Simulation summary

Calculations on a freestanding (111)-oriented HfO₂ thin film 5 cation layers thick, cut from the ferroelectric orthorhombic Pca2_1 phase (polar axis c, with 4 × (O replaced by 2 F) on each face per 45 Å² cell) with r2SCAN+rVV10 (remark: not checked against measurements) yield a mean bond length of F bound to 2 cations (inside the film) of 2.15 Å and a mean Bader charge of F bound to 2 cations (inside the film) of -0.79 e.
With r2SCAN+rVV10, we obtain for a free-standing (001) film of 3 cation layers cut from polar orthorhombic (Pca21) Hf0.5Zr0.5O2 (polar axis c, Hf and Zr in alternate planes, with 1 × (F⁻ added on the positive face and O replaced by F on the negative face) per 26 Å² cell) (remark: not checked against measurements) an average M–F_2c bond length on the positive polar face of 2.25 Å, an average Bader charge of 2-fold coordinated F on the positive polar surface of -0.78 e, an average M–O_2c bond length on the positive polar face of 2.01 Å, an average Bader charge of 2-fold coordinated O on the positive polar surface of -1.29 e, an average M–O_3c bond length on the positive polar face of 2.15 Å and an average Bader charge of 3-fold coordinated O on the positive polar surface of -1.26 e.
Calculations on a vacuum-separated ZrO₂ (110) slab containing 6 cation planes and constructed from the tetragonal structure (space group P42/nmc) (indexed on a 3.6 × 3.6 × 5.2 Å cell, with 1 × (O replaced by 2 F) on each face per 26 Å² cell) with r2SCAN+rVV10 (remark: not checked against measurements; it may have no barrier to the lower form; only metastable) yield an average metal–fluorine bond distance for F bonded to 2 cations on the side with the higher vacuum level of 2.15 Å, a mean Bader charge q_B of fluorine with 2 cation neighbours at the face where the vacuum level is higher of -0.76 e, an average metal–oxygen bond distance for O bonded to 2 cations on the side with the higher vacuum level of 1.96 Å, a mean Bader charge q_B of oxygen with 2 cation neighbours at the face where the vacuum level is higher of -1.18 e, an average metal–oxygen bond distance for O bonded to 3 cations on the side with the higher vacuum level of 2.16 Å and a mean Bader charge q_B of oxygen with 3 cation neighbours at the face where the vacuum level is higher of -1.36 e.